DFT results

r2SCAN meta-GGA gives a-Ti70Zr22Cu8 (remark: a learned potential made the glass) a Kubo–Greenwood ρdc at 300 K of 187 μΩ·cm.